We ran DFT-PBEsol on orthorhombic AlBiTe [Pnma] (remark: doubtful) and found that its conduction-band effective mass is 0.14 m0.
We ran TPSS on In3GaAl2As6 [Cm] (+2.4% biaxial strain in the (001) plane) (remark: doubtful: the gap is so narrow that the bands may be inverted) and found that its conduction-band effective mass is 0.03 m0.
When CS14 [R-3m] is calculated with rVV10, the conduction-band effective mass is 0.49 m0.
We ran rVV10 on triclinic C8H16N2O8S2 [P-1] (under 4.5 GPa pressure) and found that its conduction-band effective mass is 3.70 m0.
We ran DFT-PBEsol on In2CS [I-42d] and found that its conduction-band effective mass is 0.07 m0.
We ran DFT-r2SCAN on orthorhombic perovskite strontium zirconate [Pnma] (+2% (100) biaxial strain) and found that its conduction-band effective mass is 0.66 m0.
When rhombohedral Rb2CaSe2O8 [R-3m] (-2.25% (0001) biaxial strain, out-of-plane dimension fixed) is calculated with DFT-r2SCAN, the conduction-band effective mass is 0.52 m0.
When monoclinic Ga2AlB2As5 [Cm] is calculated with DFT-r2SCAN, the conduction-band effective mass is 0.33 m0.
When monoclinic Mg4HgPbSe4Te2 [Cm] (+1.5% (010) biaxial strain) is calculated with DFT-r2SCAN, the conduction-band effective mass is 0.26 m0.
We ran DFT-r2SCAN on monoclinic Si2H12B2N2 [P2_1/c] and found that its conduction-band effective mass is 0.91 m0.
When CS2 [P42/mnm] (at 1.5 GPa) is calculated with DFT-HSE06, the conduction-band effective mass is 0.84 m0.
We ran DFT (LDA) on C6H12O6Re2S2 [P-1] (at 4 GPa) (remark: doubtful) and found that its conduction-band effective mass is 1.99 m0.
We ran DFT-r2SCAN on monoclinic Bi2GaS4Cl [C2/m] (under 1.5 GPa pressure) and found that its conduction-band effective mass is 0.31 m0.
We ran N12 on BaSrTl4Te4 [P2/m] and found that its conduction-band effective mass is 0.41 m0.
When wolframite-type MgWO4 [P2/c] (-1.5% uniaxial strain along [010]) is calculated with SCAN, the conduction-band effective mass is 2.55 m0.
When Ga3Al2P4Sb [Imm2] (+4.5% biaxial strain in the (001) plane) is calculated with OFR2, the conduction-band effective mass is 0.17 m0.